First-principles data

| Formula | Symmetry | System | Theory | Surface energy [J/m²] | expt. |
|---|---|---|---|---|---|
| brookite TiO2(010) slab | Pbca, #61 | film 13.9 angstroms in thickness | SevenNet-0 (machine-learned potential) | 0.76 | TiO2 (brookite, Pbca): mean surface energy = 1 J/m² (calorimetry) |